First-principles data

crystal, system, method, remark, result
pristine (110) face of RuO2, "ordered monolayer of the sulfonic acid C8H18O3S (R-SO3H → RSO3* + H*, R = octyl, H* on a surface anion), areal density 3.4 nm⁻², 2-molecule supercell", BEEF-vdW on rev-vdW-DF2 geometries, "this kind of calculation missed its lab check; r2SCAN+rVV10's magnetism here may be an artefact; such changes were mostly too negative; without spin, though the layer may be magnetic", work function change upon coating 0.00 eV
"bare tetragonal SrTiO3(001), SrO-ended", "ordered monolayer of the phosphonic acid C12H27O3P (R-PO(OH)2 → RPO3H* + H*, R = dodecyl, H* on a surface anion), 3.3 molecules per nm², 1 per cell", rev-vdW-DF2, "this kind of calculation missed its lab check; such changes were mostly too negative; protons moved, so the layer isn't quite the equation's product; includes a rearrangement of the surface", coating-induced vacuum level shift without band bending 1.53 eV
pristine (110) face of NiAl, "ordered monolayer of the phosphonic acid C18H39O3P (R-PO(OH)2 → RPO3* + H2, R = octadecyl), areal density 3.46 nm⁻², 2-molecule supercell", rev-vdW-DF2, "this kind of calculation missed its lab check; such changes were mostly too negative; the molecules pull a cation off the surface, and may etch it", work function change upon coating -1.70 eV
pristine (100) face of TiN, "ordered monolayer of the alkyne C20H38 (R-C≡CH → RCC* + ½ H2, R = octadecyl), areal density 3.74 nm⁻², 1-molecule supercell", optB88-vdW on rev-vdW-DF2 geometries, this kind of calculation missed its lab check; such changes were mostly too negative; noisy by about 0.05 eV, work function change upon coating 0.85 eV
(0001) surface of β-Si3N4 with OH and NH coverages of 6.0 and 6.0 nm⁻², "ordered monolayer of the silanetriol C6H3F5O3Si (O-H* + R-Si(OH)3 → O-Si(OH)2R* + H2O, R = pentafluorophenyl), areal density 2 nm⁻², 1-molecule supercell", optB88-vdW on rev-vdW-DF2 geometries, this kind of calculation missed its lab check; such changes were mostly too negative; the silanes aren't cross-linked, coating-induced vacuum level shift without band bending -1.21 eV
adsorbate-free Al(111) surface, "ordered monolayer of the alkyne C6H10 (R-C≡CH → RCC* + ½ H2, R = butyl), areal density 4.15 nm⁻², 2-molecule supercell", rev-vdW-DF2, this kind of calculation missed its lab check; such changes were mostly too negative; a thicker slab binds a little more weakly, work function change upon coating -1.16 eV
clean h-La2O3(0001) surface, "ordered monolayer of the amine C8H19N (R-NH2 → RNH2*, R = octyl), areal density 3.74 nm⁻², 2-molecule supercell", r²SCAN+rVV10 on rev-vdW-DF2 geometries, this kind of calculation missed its lab check; such changes were mostly too negative, coating-induced vacuum level shift without band bending -1.12 eV
bare RuAl(110), "ordered monolayer of the phosphonic acid C10H6F17O3P (R-PO(OH)2 → RPO3H* + ½ H2, R = 1H,1H,2H,2H-perfluorodecyl), 2.28 molecules per nm², 2 per cell", r²SCAN+rVV10 on rev-vdW-DF2 geometries, this kind of calculation missed its lab check; r2SCAN+rVV10's magnetism here may be an artefact; such changes were mostly too negative, work function change upon coating -1.42 eV